Simulation summary

We ran DFT (PBEsol) on MgPb3S4 [R-3m] (remark: doubtful: the gap is so narrow that the bands may be inverted) and found that its m_e* is 0.26 m0.
When KLi2Sb [R3m] is calculated with DFT (PBEsol), the lattice constant a is 4.762 angstrom and the c-axis lattice parameter is 18.16 angstrom.